Computed values

TlAgCoBr₄ (space group I4̄, tetragonal) | HSE06 hybrid DFT | calculated band gap: 3.12 eV
HfTa5W6 (space group Immm) | r2SCAN meta-GGA | calculated band gap: 0.00 eV
Rb₂HfTeS₂ (space group Cmcm, orthorhombic) | r2SCAN+rVV10 | calculated band gap: 1.72 eV
PtAlRhO₆ (space group P3̄1c, trigonal) | HSE06 hybrid DFT | calculated band gap: 0.00 eV
BaMgZn₂Ga₂ (space group P3̄m1, trigonal) | r2SCAN meta-GGA | calculated band gap: 0.00 eV
Bi₂O₂(C₄O₄) (space group C2/m, monoclinic) | GW (G₀W₀@r2SCAN) | calculated band gap: 4.28 eV
Sr₂LaInSe₅ (space group Cmc2₁, orthorhombic) | HSE06 hybrid DFT | calculated band gap: 2.14 eV
Sc₄CP₂ (space group Pbam, orthorhombic) | r2SCAN meta-GGA | calculated band gap: 0.00 eV
NaZnHP₂O₇ (space group P1̄, triclinic) | HSE06 hybrid DFT | calculated band gap: 6.81 eV
KFePdO₄ (space group P2/m, monoclinic) | HSE06 hybrid DFT | calculated band gap: 2.51 eV
Cu₅Cr₂O₁₀ (space group P1̄, triclinic) | HSE06 hybrid DFT | calculated band gap: 1.64 eV
CsFeScTe₃ (space group P2₁/m, monoclinic) | HSE06 hybrid DFT | calculated band gap: 1.01 eV